Computed values

formula, symmetry, case, functional, remark, r²SCAN co-adsorption energy of adjacent H2O fragments [eV]
MoIr3, P63/mmc, (0001) surface, r²SCAN, "on (0001), O next to Mo, H to Ir", -1.03
Hg3In, Pm-3m, (111) surface, r²SCAN, "on (111), O next to In, H to Hg and In", 0.89